Computed values

| crystal | space group | method | net moment [μB/atom] |
|---|---|---|---|
| HfFePdAl | F-43m | r2SCAN meta-GGA | 0.00 |
| Cr₂Rh₉Ir | P4/mmm, no. 123 | r2SCAN meta-GGA | 0.00 |
| Ag₂NiF₅ | Pbam, no. 55 | r²SCAN+U | 0.38 |
| SrScAs | I4/mmm | r²SCAN+rVV10 | 0.27 |
| Sr₃CuSb₂O₉ | C2/m, no. 12 | r2SCAN meta-GGA | 0.00 |
| MnSbO | P4/nmm, no. 129 | r²SCAN+rVV10 | 0.00 |
| La₅Pt₂Sb | I4/mcm, no. 140 | r2SCAN meta-GGA | 0.07 |
| Sc₂FeAlC | P4/mmm, no. 123 | r2SCAN meta-GGA | 0.00 |
| GdRu₂SiC | Cmcm, no. 63 | r2SCAN meta-GGA | 0.00 |
| La₂CoGaO₆ | R-3, no. 148 | r²SCAN+U | 0.00 |
| Sc₂TiAlN | P4/mmm, no. 123 | r2SCAN meta-GGA | 0.00 |
| Mg₃NiO₄ | Cmmm, no. 65 | r²SCAN+U | 0.00 |
| Y₅Sc₃ | P4mm, no. 99 | r2SCAN meta-GGA | 0.00 |
| VFe₂Pd₈ | C2/m, no. 12 | r2SCAN meta-GGA | 0.53 |
| Y10Bi3Te3 | P-62m | r²SCAN+rVV10 | 0.00 |
| BaFeC | P4/nmm, no. 129 | r²SCAN+rVV10 | 0.00 |
| NpBrCl₂ | Cc, no. 9 | r²SCAN+rVV10 | 1.00 |
| Ti₂VIn | P4/mmm, no. 123 | r2SCAN meta-GGA | 0.00 |
| Cu₁₃Fe₂Ge₂S₁₆ | P-43m, no. 215 | r2SCAN meta-GGA | 0.15 |
| Mn2NbSi | Fm-3m | r2SCAN meta-GGA | 1.30 |
| RbK2MnBr6 | P21/c | r²SCAN+U+rVV10 | 0.40 |
| AcNpO₅ | Immm, no. 71 | r2SCAN meta-GGA | 0.00 |
| Sr₂TiNbO₆ | P4/mmm, no. 123 | r²SCAN+U | 0.03 |
| Cs₂VPoSe₂ | C2/m, no. 12 | r²SCAN+rVV10 | 0.00 |